Simulation summary

the gas-phase protolysis Al(CH3CH(CH3)O)(CH3)2 + PH3 → Al(CH3CH(CH3)O)(CH3)(PH2) + CH4 | CCSD(T)//ωB97X-D3(BJ) | enthalpy of reaction at 298 K -48.6 kJ/mol